[PBEsol] Rh2Lu Laves phase, neutral Lu-on-Rh antisite defect (Lu_{Rh}), simulation box of 24 atoms: average DOS within approximately ±0.4 eV of the Fermi level = 0.787 states/eV per atom
[r2SCAN] (101)-oriented Mn4MoV5 surface [P4/mmm], film 11.3 angstroms in thickness: surface energy per unit area = 3.6 J m-2
[HSE06+D3(BJ)] PtHf2S4Se2 [P3m1], As substitutional on Se (As_{Se}) (next to 3 Hf), 12.5% As-doped: calculated widest band gap in the vicinity of the Fermi level = 0.453 eV, calculated energy gap between occupied and unoccupied states = 0.000 eV
[PBEsol] LaMg4Ba3 [P4/mmm], Ca substitutional on La (Ca_{La}), 1 of 4 replaced: ΔE_sub = 0.0 eV
[PET-MAD-S 1.6 (machine-learned potential)] MgTi5Ni6 [C2/m], Nb substituting for Ti (site 2 of 3), 1 in 10: ΔE_sub = 0.7 eV
[PBEsol+D3] Mg2SrSb2O8 [P-3] (remark: doubtful: it includes the strain energy of another functional's geometry): ΔHf = -2.0 eV/atom
[HSE06] CdHgS2 [Pmc21], (010) surface, 7.2 Å film: calculated Eg = 1.9 eV
[rev-vdW-DF2] (110)-oriented Al3Rh2Nb surface [P4/mmm], film 8.3 angstroms in thickness: calculated Eg = 0.0 eV